Computed values

r²SCAN+rVV10 run on monoclinic TaCrS4 in No. 10 finished: Cr 3d PDOS per atom integrated over occupied states = 4.8, chromium 3d band centre (filled states only, Fermi level at zero) = -2.30 eV, Ta 5d PDOS per atom integrated over occupied states = 3.5, S 3p PDOS per atom integrated over occupied states = 4.5, sulfur 3p band centre (filled states only, Fermi level at zero) = -3.07 eV
r²SCAN+U shifted to the HSE06 gap run on FeErO3 orthoferrite finished: a-axis refractive index at 589 nm = 2.28, refractive index along the b axis at 589 nm = 2.22, refractive index n in the crystallographic c direction at λ = 589 nm = 2.25
r2SCAN meta-GGA run on NbRhPd2 in P4/mmm finished: CIE 1976 lightness = 84, colour parameter a* = 1, b* = -1, CIELAB chroma = 1
r2SCAN meta-GGA run on tetragonal AlAu3Pd12 in No. 123 finished: DOS at the Fermi level = 1.01 per eV per atom
r2SCAN meta-GGA run on trigonal Sc4CNS2 in No. 164 finished: average QTAIM charge of Sc = 1.75 e, average QTAIM charge of C = -2.18 e, average QTAIM charge of N = -1.99 e, average QTAIM charge of S = -1.41 e
r2SCAN meta-GGA run on half-Heusler AgMgSb finished: average QTAIM charge of Mg = 1.59 e, average QTAIM charge of Ag = -0.13 e, average QTAIM charge of Sb = -1.46 e
r2SCAN meta-GGA run on tetragonal Zr3Mg5 in No. 123 finished: enthalpy of formation = 0.00 eV/atom
r²SCAN + SOC run on Cu(C4H4N2)(SCN) in P21 finished: VB spin splitting = 4 meV, conduction-electron spin splitting = 0.00 meV
r2SCAN meta-GGA run on triclinic RaS2O7 in No. 2 finished: shortest S–O bond length = 1.44 Å, shortest Ra–O bond length = 2.87 Å
r2SCAN meta-GGA run on rhombohedral Sn2InK6 in No. 166 finished: 5s-projected local density of states at the Fermi level per eV per indium atom = 0.042, 5p-projected local density of states at the Fermi level per eV per indium atom = 0.96, 5s-projected local density of states at the Fermi level per eV per tin atom = 0.060, 5p-projected local density of states at the Fermi level per eV per tin atom = 0.28
r2SCAN meta-GGA run on monoclinic GaPdCa2 in No. 11 finished: average volume per atom = 25.3 Å3/atom
r2SCAN meta-GGA run on cubic RhCaP in No. 198 finished: average volume per atom = 19.6 Å3/atom
r2SCAN meta-GGA run on La2Au5Si3 in Ibam finished: real permittivity ε′ at 633 nm = -0.47, imaginary part of the dielectric constant at a wavelength of 633 nm = 15
r2SCAN meta-GGA run on monoclinic IrTa8Ti2 in No. 12 finished: EFG Vzz (Ti) = -1.55 ×10²¹ V/m², asymmetry parameter η of the Ti EFG tensor = 0.54, Ti quadrupolar coupling magnitude = 9.24 MHz, frequency of the uppermost Ti NQR line = 1.92 MHz
r²SCAN+U+rVV10 run on Cs2FeCl5 in P21/c finished: average volume per atom = 33.6 Å3/atom
r2SCAN meta-GGA run on orthorhombic InPd5La12 in No. 71 finished: intraband plasma frequency = 2.00 eV, rms Fermi velocity ⟨v_F²⟩^(1/2) = 2.33 ×10⁵ m/s, λ × ρ0 = 30.7 ×10⁻¹⁶ Ω m², minimum plasma frequency = 1.89 eV, maximum Drude plasma frequency = 2.14 eV, ρ × λ (best axis) = 27.2 ×10⁻¹⁶ Ω m²
r²SCAN+rVV10 run on orthorhombic ZnCaBaAs2 in No. 36 finished: bulk/shear modulus ratio = 1.57, longitudinal wave speed cL = 4.30 km/s, transverse wave speed cT = 2.53 km/s, average sound velocity = 2.80 km/s, Debye characteristic temperature = 280 K, minimum lattice thermal conductivity = 0.59 W/m·K
r2SCAN meta-GGA run on hexagonal AuTa4SiC2 in No. 187 finished: enthalpy of formation = -0.52 eV/atom
r²SCAN+rVV10 shifted to the HSE06 gap run on monoclinic Sr5As2P6 in No. 12 finished: refractive index (589 nm, 43° from c) = 3.57, refractive index along the b axis at 589 nm = 3.59, refractive index at 589 nm for light polarized at 26° to a = 3.73
r2SCAN meta-GGA run on tetragonal BiSn3Pt4Ba2 in No. 115 finished: ρ_calc = 10.8 g/cm3
r²SCAN+rVV10 run on tetragonal Al2SbSe4 in No. 126 finished: shortest Al–Se bond length = 2.40 Å, shortest Sb–Se bond length = 2.90 Å
r2SCAN meta-GGA run on C15 Ir2Ca in No. 227 finished: real permittivity ε′ at 633 nm = -17, imaginary part of the dielectric constant at a wavelength of 633 nm = 38
r²SCAN+rVV10 run on Sr3CaY3Te8 in R-3m finished: Y 4d PDOS per atom integrated over occupied states = 1.9, Te 5s PDOS per atom integrated over occupied states = 1.8, tellurium 5s band centre (filled states only, Fermi level at zero) = -11.83 eV, Te 5p PDOS per atom integrated over occupied states = 5.0, tellurium 5p band centre (filled states only, Fermi level at zero) = -3.45 eV
r2SCAN meta-GGA run on orthorhombic Au9Ag2Ca3 in No. 71 finished: average atomic basin volume of calcium from Bader analysis = 14.1 Å^3, average atomic basin volume of silver from Bader analysis = 18.3 Å^3, average atomic basin volume of gold from Bader analysis = 24.1 Å^3
r²SCAN+rVV10 run on Ba3La2YTe6 in C2/m finished: DOS at the Fermi level = 0.50 per eV per atom
r2SCAN meta-GGA run on orthorhombic Zn2Ni4Y3 in No. 38 finished: ρ × λ (worst axis) = 16.3 ×10⁻¹⁶ Ω m²
r²SCAN+rVV10 run on monoclinic WPbO4I in No. 12 finished: shortest W–O bond length = 1.77 Å, shortest Pb–O bond length = 2.31 Å, nearest-neighbour I–I distance = 2.68 Å
r2SCAN meta-GGA run on orthorhombic Ag4ScY in No. 65 finished: Y 4d PDOS per atom integrated over occupied states = 2.4, yttrium 4d band centre (filled states only, Fermi level at zero) = -2.30 eV, Sc 3d PDOS per atom integrated over occupied states = 1.8, scandium 3d band centre (filled states only, Fermi level at zero) = -1.82 eV, Ag 4d PDOS per atom integrated over occupied states = 9.8, silver 4d band centre (filled states only, Fermi level at zero) = -5.21 eV
r²SCAN+rVV10 run on tetragonal UCe2Se4 in No. 122 finished: DOS at the Fermi level (SOC included) = 0.62 per eV per atom
r²SCAN+rVV10 run on rhombohedral Li2NaSbBr6 in No. 146 finished: computed smallest direct gap = 3.37 eV, computed band gap in the presence of spin-orbit coupling = 3.04 eV
r²SCAN+rVV10 run on triclinic C15H12F3N3 in No. 2 finished: hole mass 3° off the a-axis = 1.6 mₑ, hole effective mass along a direction 5° from [01−1] = 18 mₑ
r²SCAN + SOC run on tetragonal AgLi2AsO4 in No. 121 finished: VB spin splitting = 65 meV, conduction-electron spin splitting = 0.00 meV